TlCuZrS3 in Cmcm (at 300 K) was studied in DFT (r2SCAN), where its phonon frequency below which 50% of the heat is carried for a grain size of 100 nm equals 101 cm^-1 and its phonon frequency below which 90% of the heat is carried for a grain size of 100 nm equals 198 cm^-1.

Sn5S6 in #12 was studied in r2SCAN+rVV10, where its dω/dP of the highest-frequency phonon equals 5.7 cm-1/GPa, its Gruneisen parameter of the highest phonon mode equals 1.20, its minimum of −∂ln ωi/∂ln V over modes with ωi ≥ 50 cm-1 equals -0.24 and its K equals 46 GPa.

Within DFT (r2SCAN), rubidium monofluorophosphate in #62 is found to have an avg. on-site spring constant k of Rb of 38 N/m, an avg. on-site spring constant k of P of 1040 N/m, an avg. on-site spring constant k of O of 337 N/m and an avg. on-site spring constant k of F of 158 N/m.

gold(I) iodide in #138 was studied in r2SCAN+SOC, where its ratio of a-axis electrical conductivity to relaxation time at 900 K without doping equals 0.0017 ×10¹⁸ per Ω m s and its undoped electrical conductivity over relaxation time along the c axis at 900 K equals 0.0011 ×10¹⁸ per Ω m s.

Within DFT (r2SCAN), CsBi(SeO4)2 in #148 is found to have a highest phonon frequency ω_max of 959 cm^-1, a first moment of the normalized phonon density of states of 340 cm^-1, a Debye temp. (from avg. phonon frequency) of 651 K, a largest phonon band gap of 326 cm^-1, an energy of zero-point lattice vibrations of 63.1 meV atom⁻¹ and a mass-specific isochoric heat capacity at 298 K of 0.365 kJ/(kg K).

MgFe2O5 in Cmcm was studied in r2SCAN+U (remark: without LO-TO splitting), where its highest Γ-point phonon frequency equals 718 cm^-1.

The XPS Sn 3d5/2 signal of wurtzstannite CZTS was studied in hybrid DFT (HSE06), where its binding energy relative to the valence band maximum equals 483.41 eV.

Cs2PoBr6 in #225 was studied in r2SCAN+rVV10 and r2SCAN, where its frequency of the strongest IR mode equals 176 cm^-1, its highest infrared intensity among the vibrational modes equals 652 km/mol, its combined IR intensity of all vibrational modes equals 773 km/mol and its ωLO,max equals 200 cm^-1.

Within DFT (r2SCAN), 6H-rubidium zinc fluoride (at 300 K) is found to have a frequency ω at which the normalized cumulative κL reaches 50% of 46 cm^-1 and a frequency ω at which the normalized cumulative κL reaches 90% of 146 cm^-1.

Within r2SCAN+rVV10, Mg2CdZnSe4 in #121 is found to have a percent change in lattice parameter a per 1% change in volume of 0.32 and a percentage change in lattice constant c for a volume change of 1% of 0.36.

Conduction electrons in kesterite CZTSe in #82 was studied in HSE06+SOC, where its Seebeck coefficient at 600 K and a carrier concentration of 1e+18 cm⁻³ equals -304 μV/K, its Seebeck coefficient at 600 K and a carrier concentration of 1e+19 cm⁻³ equals -141 μV/K and its Seebeck coefficient at 600 K and a carrier concentration of 1e+20 cm⁻³ equals -93 μV/K.

lanthanum yttrium sulfide in #62 was studied in r2SCAN+rVV10, where its √⟨u_a²⟩ of S at 298 K equals 0.100 Å, its r.m.s. amplitude of vibration of sulfur parallel to the b axis at 298 K equals 0.123 Å and its S c-axis RMS displacement at 298 K equals 0.110 Å.

BaSc2F8 in C2 was studied in DFT (r2SCAN), where its elastic constant C11 equals 81.9 GPa, its elastic constant C12 equals 36.2 GPa, its elastic constant C13 equals 27.0 GPa, its elastic constant C22 equals 74.2 GPa, its elastic constant C23 equals 35.4 GPa and its elastic constant C33 equals 85.0 GPa.

Within DFT (PBEsol), Fe5Ir in Cmmm is found to have a λep (minority spin) of 0.34 and a spin-resolved λtr for the minority channel of 0.35.

Within r2SCAN+SOC, holes in CuIn3Sb2Te2 in #115 (remark: The undoped crystal's own electrons and holes change the coefficient by 10 μV/K or more up to 10¹⁹ per cm³ at 300 K, up to 10¹⁹ at 600 K and up to 10²⁰ at 900 K, and the second set's often at heavier doping and lower temperature too. Those values, of which some even have their sign reversed, hang on the gap, and on giving electrons and holes the same relaxation time. r2SCAN usually makes a gap too narrow) is found to have a Seebeck coefficient at 600 K and a carrier concentration of 1e+18 cm⁻³ of -60 μV/K, a Seebeck coefficient at 600 K and a carrier concentration of 1e+19 cm⁻³ of 127 μV/K, a Seebeck coefficient at 600 K and a carrier concentration of 1e+20 cm⁻³ of 155 μV/K and a Seebeck coefficient at 600 K and a carrier concentration of 1e+21 cm⁻³ of 49 μV/K.

Within r2SCAN+SOC, holes in In2Te2S in #44 is found to have a largest ratio of power factor to scattering time at room temperature of 10 ×10¹⁰ W/(m K² s), a largest ratio of power factor to scattering time at 600 K of 33 ×10¹⁰ W/(m K² s) and a largest ratio of power factor to scattering time at 900 K of 54 ×10¹⁰ W/(m K² s).